crystal  space group  case  functional  remark  result
CuNbO3F  P-1  -  r2SCAN+U  -  magnetic moment 0.00 μB/atom
Ag3Pb2Ge3As6  I-43m  -  HSE06  -  calculated band-gap energy 0.81 eV
hexagonal Re2Tm  P63/mmc, no. 194  -  r2SCAN  4f moments left out  magnetic moment 0.00 μB/atom
trigonal Fe2RuTe6  P-31m, no. 162  -  r2SCAN  -  formation energy from the elements -0.12 eV per atom
AlCr2V3O12  C2/m  -  r2SCAN+U  -  formation energy from the elements -2.48 eV per atom
Y4C3  I-43d  -  phonons at Γ and the response to a field (r2SCAN)  -  static dielectric constant ε_s (AMSET input) 81.6; effective polar-optical-phonon (POP) energy 38 meV
hexagonal B3Re(20-21) surface  P-6m2, no. 187  -  PBEsol  -  surface energy 3.62 J/m^2
CsTeO2F  Cm  -  at 0 K, r2SCAN+rVV10  -  maximum r_ij^S 11.14 pm/V; max. n³r^S 61.9 pm/V; clamped (n³r/ε)_max with ε along the field 6.68 pm/V
tetragonal AsInSn3  P-42m, no. 111  -  r2SCAN+rVV10  -  mass density 5.63 g cm⁻³; decomposition energy (negative if stable) 38 meV per atom; cohesive energy (E_coh) 3.30 eV per atom; DOS at E_F 0.04 per eV per atom
monoclinic Cs3GeTe3  C2/c, no. 15  -  r2SCAN+rVV10  -  magnetic moment 0.00 μB/atom
CrVO2(OH)2  C2/m  -  r2SCAN+rVV10  -  max. atomic moment 2.39 Bohr magnetons; saturation magnetization 0.00 T; lowest energy among non-FM spin configurations, referenced to FM -15 meV per magnetic atom
GeSb4S7  P-3m1  -  HSE06+D3  -  average volume per atom 22.3 A^3/atom
trigonal N12Ru24Sc15W8  P-3, no. 147  -  r2SCAN  -  mass density 9.95 g cm⁻³; decomposition energy (negative if stable) 76 meV per atom; cohesive energy (E_coh) 6.55 eV per atom; DOS at E_F 0.55 per eV per atom
monoclinic Cu4Lu2O5  P21/m, no. 11  -  r2SCAN  -  mass density 7.52 g cm⁻³; decomposition energy (negative if stable) 58 meV per atom; cohesive energy (E_coh) 5.47 eV per atom
monoclinic Ba3Bi6CaMg5  Cm, no. 8  -  r2SCAN  -  formation energy from the elements -0.85 eV per atom
tetragonal AlBe2CuS4  I-4, no. 82  temperature: 300  Boltzmann equation in r2SCAN  -  Tr(κ_L)/3 (r2SCAN, T = 300 K) 15.5 W/(m K); κ_lat along the lowest-conductivity axis (T = 300 K, BTE, r²SCAN) 15.43 W/(m K); max/min LTC anisotropy at 300 K (DFT-r2SCAN + BTE) 1.01; mean ratio of phonon line width to phonon frequency at 300 K (DFT-BTE, r2SCAN) 0.93 %; off-diagonal share of the lattice thermal conductivity at 300 K from r2SCAN Boltzmann transport 0.76 %
PbAs2O6  P-31m  -  HSE06  -  calculated band-gap energy 3.86 eV
monoclinic Ga11O18Si  Cm, no. 8  -  r2SCAN  -  B_0 172 GPa
Na2AgSb2  C2/m  -  r2SCAN+rVV10  -  formation energy from the elements -0.33 eV per atom
cubic Na2PdSn(100) surface  F-43m, no. 216  -  r2SCAN  -  surface energy 0.40 J/m^2
trigonal KPd2Se3  P-3m1, no. 164  -  r2SCAN+rVV10, without spin-orbit coupling, over all directions  -  conduction-band effective mass 0.51 m₀
sulvanite Cu3NbTe4  P-43m, no. 215  temperature: 900, bands: hse06, carriers: electrons, doping: 19  strained cells' stresses (r2SCAN)  -  input longitudinal modulus for the AMSET calculation 65 GPa
monoclinic O8TiV5  Cm, no. 8  -  r2SCAN+U  -  mass density 4.67 g cm⁻³; decomposition energy (negative if stable) 37 meV per atom
SrPt4As6  C2/c  -  HSE06  -  average volume per atom 19.6 A^3/atom